DFT results

formula; symmetry; case; method; surface energy σ [J/m²]
(10-1) monoclinic actinium(III) iodide surface; P21/m; -; r²SCAN+rVV10; 0.11
rhombohedral PdHfTi2S6 (palladium hafnium titanium sulfide); R-3; (2-1-16) surface; DFT-r2SCAN; 0.43
rhombohedral Pb3CuRu4O14 (lead copper ruthenium oxide); R-3m; (10-14) surface; DFT-r2SCAN; 1.11
(11-2) monoclinic Sr2MgTeO6 surface; C2/m; -; DFT-r2SCAN; 1.36
(101) orthorhombic Li3B4N4 surface; Immm; -; r²SCAN+rVV10; 0.69
Ag15Mg8InGe8Se32; P2; (10-1) surface; DFT-r2SCAN; 0.40
SrY2Ge4O12; P4/nbm; (221) surface; DFT-r2SCAN; 1.14
trigonal Ba13Au14As14 (barium gold arsenide); P-3; (11-21) surface; DFT-r2SCAN; 0.67
Mn4RuSiB2; I4/mcm; (111) surface; DFT-r2SCAN; 2.38
rhombohedral KNdTe2 (potassium neodymium telluride); R-3m; (10-14) surface; DFT-r2SCAN; 0.30
rhombohedral Pd2GaSn3 intermetallic; R-3m; (10-17) surface; DFT-r2SCAN; 0.67
TaPt2; Pnma; (210) surface; DFT-r2SCAN; 2.26
LaLuSi2Se6; R3; (0001) surface; DFT-r2SCAN; 0.03
Sr3ONF; Imm2; (103) surface; DFT-r2SCAN; 0.58
orthorhombic Ac3Cu4Si4 (actinium copper silicide); Immm; (001) surface; DFT-r2SCAN; 0.42
YbRh2Ge2; P4/nmm; (112) surface; DFT-PBEsol; 1.32